First-principles data

crystal & space group & case & functional & remark & result \\
\hline
amorphous In-Zn oxide (In:Zn = 1:1) & - & O atom (bonded to 2 In and 2 Zn; 3.35 Å from the defect) at an O vacancy holding one H (charge -1; as H on metal; the missing O was bonded to 1 In and 2 Zn; nearest metals Zn at 1.7 Å, Zn at 1.9 Å, In at 2.1 Å, Zn at 3.3 Å and Zn at 3.5 Å) & LAK on r2SCAN geometries & such values missed their lab check; a learned potential made the glass; it may ionize in a larger cell; metals trap two of the electrons, and in HSE06 such forms are almost never as stable as charge +1 & ¹⁷O quadrupole coupling C_Q (eQV_zz/h) -2.36 MHz \\
a-In-Zn-O (cation ratio In:Zn = 5:1) & - & O atom (bonded to 4 In; 3.46 Å from the defect) at an O vacancy (charge 0; the missing O was bonded to 4 In; nearest metals In at 1.9 Å, In at 1.9 Å, In at 2.3 Å, In at 2.4 Å and In at 3.8 Å) & r²SCAN & such values missed their lab check; a learned potential made the glass; it may ionize in a larger cell & ¹⁷O quadrupole coupling C_Q (eQV_zz/h) 2.80 MHz; electric field gradient asymmetry parameter 0.16 \\
bare Al(111) substrate & - & ordered monolayer of the carboxylic acid C13H23F3O2 (R-COOH → RCOO* + ½ H2, R = 12,12,12-trifluorododecyl) & BEEF-vdW on rev-vdW-DF2 geometries & not checked against measurements; a thicker slab binds a little more weakly; a small difference, which magnifies errors & ΔE_rxn per additional molecule for a coverage change from 3.63 to 4.15 nm⁻² (exothermic if negative) -1.9 eV; ΔE_rxn per additional molecule for a coverage change from 4.15 to 4.84 nm⁻² (exothermic if negative) -1.4 eV \\
HfO2 & Pca21 & F on O's site next to Si on Hf's site, charge 0, spin 1/2, on the O site with 3 Hf at a mean 2.10 Å, about C1 symmetry, nucleus: O with 1 Si at 1.69 Å and 2 Hf at 2.17 to 2.34 Å, 1.69 Å from the atom with the most spin & r2SCAN on HSE06 geometries & this charge is never the stable one; the electron may be partly the host's own & oxygen-17 quadrupole coupling constant (QCC) -3.75 MHz; atomic spin population (Voronoi partitioning) 0.069 electrons \\
amorphous SiO2 (low density) & - & reaction Si-O + HCl → Si-Cl + H-O of one molecule with one Si-O bond, encounter complex at a reactive Si–O bond of 1.64 Å, one chosen for a low product, attacked Si bound to 4 O, leaving O bound to 2 Si, angle 134° to the bond & r2SCAN+rVV10 & the glass is a bond-switching model & interatomic distance from the attacked Si center to the leaving-group O 1.65 Å; Si–Cl distance (attacked atom to the molecule's Cl) 4.65 Å; separation of the migrating hydrogen from the molecule-derived chlorine 1.28 Å; leaving O–transferred H separation 2.25 Å \\
SiHCl3* scission to SiCl3* + H* on Si-terminated IrSi (011) (axis convention b < a < c) precovered by 19.1 Ir nm⁻² & - & slab area 1.57 × 10⁻¹⁴ cm² per cell & harmonic transition-state theory on optB88-vdW//rev-vdW-DF2 & the same calculation in rev-vdW-DF2 missed its lab check on clean surfaces' barriers; may be too fast, as any rise to the separated fragments isn't counted; further bonds break past the saddle & reactive sticking coefficient at 300 °C (log10) -0.4 \\
W migration along the coincidence-lattice interface of Ir(111) with Si-terminated 3C-SiC(111) & - & lattices matched 4:3 by surface cells, in-plane rotation 30°, SiC lattice strained to fit by 1.9% and 1.9% & PBEsol & the same calculation in r2SCAN missed its lab check; an idealized interface & Em(W_Ir–V_Ir) along [-101] 3.27 eV; Em(W_Ir–V_Ir) along [1-21] 3.27 eV \\
low-density a-InGaZnO4 model with ρ = 4.75 g·cm⁻³ & - & O atom (of a hydroxyl; neighbours Ga at 2.04 Å (which has 5 O), In at 2.26 Å (5 O), In at 2.42 Å (6 O); H at 0.976 Å; 0.98 Å from the defect) at interstitial H (charge +1; as a hydroxyl; nearest metals Ga at 2.5 Å, In at 2.8 Å, In at 2.9 Å, In at 3.0 Å and In at 3.0 Å), 1 eV broadening applied, energy calibrant: measured ZnO peak & r2SCAN with half a core hole & not checked against measurements; a learned potential made the glass; includes a lasting rearrangement of the glass & σ_peak (O K-edge absorption, 1st of 2 peaks) 1.40 Mb; X-ray absorption cross-section σ at the 2nd of 2 O K-edge peaks 0.60 Mb \\
HfZrO4 & Pc & N on O's site next to N on O's site, polar orthorhombic phase, Hf and Zr in alternate (001) planes, charge -1, spin 1/2, on the O site with 2 Hf and 1 Zr at a mean 2.11 Å and the O site with 2 Hf and 2 Zr at a mean 2.19 Å, about C1 symmetry, nucleus: O with 2 Zr at 2.02 to 2.22 Å and 1 Hf at 2.11 Å, 2.86 Å from the atom with the most spin & HSE06 & this charge is never the stable one & isotropic ¹⁷O HFCC -9.34 MHz; anisotropic part b of the ¹⁷O hyperfine interaction (A∥ = a_iso + 2b) -3.69 MHz; atomic spin population (Voronoi partitioning) 0.020 electrons; net s-electron spin within the atom's projector augmented-wave sphere 0.001 electrons; spin-up minus spin-down p occupation in the atom's PAW sphere 0.018 electrons \\
one Si atom on free-standing graphene with a single C vacancy whose 3 rim atoms are replaced by N & - & - & r2SCAN+rVV10 & r2SCAN+rVV10 missed the one such barrier measured & ΔE from the free atom to the saddle point for through-sheet diffusion -3.57 eV; penetration TS energy referenced to an adatom on the defect-free sheet -3.00 eV \\
reaction Al(N(CH3)2)(Me-amd)* → Al(Me-amd)* + N(CH3)2* on Al/Cu-terminated θ-CuAl2(101) & - & Me-amd: N,N'-dimethylacetamidinate & rev-vdW-DF2 & this method missed its lab check & activation barrier relative to the adsorbed reactant 0.79 eV \\
SiO2-on-Si(001) system compressed by 1.5% along both in-plane axes & - & Si atom (bonded to 4 O at 1.59 to 1.64 Å; 4.6 Å from the defect's centre; 5.4 Å into the amorphous SiO2 from the other interface) at interstitial H (charge +1; 4.8 Å into the amorphous SiO2 from the interface) in a stack & HSE06 & one small model of the interface & ground-state Si partial charge from intrinsic atomic orbitals 1.86 e \\